| Crystal | Space group | Functional | Result |
|---|---|---|---|
| YMnRuP2 | I-4m2 | r2SCAN with spin–orbit coupling | magnetic anisotropy constant 0.39 MJ/m³; magnetic anisotropy energy 0.19 meV per magnetic atom |
| Hf3OZr | Cm | r2SCAN | plasma frequency 2.38 eV; rms Fermi velocity 2.76 ×10⁵ m/s; resistivity times mean free path 25.5 ×10⁻¹⁶ Ω m²; lowest plasma frequency 1.85 eV; highest plasma frequency 2.78 eV; resistivity times mean free path along best axis 19.2 ×10⁻¹⁶ Ω m² |
| AlCmO3 | R-3c | r2SCAN | field gradient Vzz (Al) 0.21 ×10²¹ V/m²; field gradient's asymmetry (Al) 0.00; quadrupole coupling size (Al) 0.759 MHz; highest NQR line (Al) 0.228 MHz; field gradient Vzz (O) 2.06 ×10²¹ V/m²; field gradient's asymmetry (O) 0.64 |
| BaO12Ru3 | R3c | r2SCAN | mean Bader basin volume (Ba) 24.0 Å³; mean Bader basin volume (Ru) 12.1 Å³; mean Bader basin volume (O) 18.8 Å³ |
| BaNbO6Sb | P-31c | r2SCAN | electron density of states mass 2.3 m_e; effective density of conduction states at 300 K 9e+19 per cm³; distance to the next conduction band 0.00 eV; hole mass 2.4 m_e; hole density of states mass 2.1 m_e; effective density of valence states at 300 K 7.7e+19 per cm³ |
| ClCuO2Sr2 | R-3m | r2SCAN with spin–orbit coupling | r2SCAN gap with the coupling 2.85 eV |
| Co2CrGa Heusler alloy | - | r2SCAN | shear modulus 93.9 GPa; Young's modulus 246 GPa; Poisson ratio 0.31; density 8.71 g/cm³; hydrostatic bulk modulus 217 GPa; universal anisotropy index 2.6 |
| Cd2Cl2F5K3 | I4/mmm | r2SCAN shifted to the HSE06 gap | refractive index at 589 nm (across c) 1.55; refractive index at 589 nm (along c) 1.59 |
| GaGeN2Sc4 | P-6m2 | r2SCAN | quadrupole coupling size (Ge) 112 MHz; highest NQR line (Ge) 18.7 MHz; field gradient Vzz (N) 0.26 ×10²¹ V/m²; field gradient's asymmetry (N) 0.00; quadrupole coupling size (N) 0.129 MHz; highest NQR line (N) 0.097 MHz |
| Cl6ErSnTl | P312 | r2SCAN+rVV10 | distance to the next valence band 0.80 eV |
| Nb3NiC | Cmcm | r2SCAN | interband ε2 (0.5 eV) 79; interband ε2 (0.75 eV) 61; interband ε2 (1 eV) 37; interband ε2 (1.25 eV) 34; interband ε2 (1.5 eV) 32; interband ε2 (2 eV) 23 |
| Au2TlP | I-42d | r2SCAN+rVV10 shifted to the HSE06 gap | theoretical onset above band gap 0.48 eV; onset of direct absorption at 10 per μm 1.25 eV; direct absorption at 589 nm 35 per μm; efficiency of an ideal solar cell 0.5 μm thick by direct absorption 12.2 % |